- BeSnP$_{2}$ (space group I$\bar{4}$2d): DFT-HSE06 computed least direct gap 1.76 eV
- InCrO$_{3}$ (space group R3c): DFT-r2SCAN shear modulus 94 GPa, Young's modulus 242 GPa